Simulation summary

compound  space group  functional  bulk modulus [GPa]
Sc2ZnO4  Fd-3m  MACE-MPA-0 (machine-learned potential)  158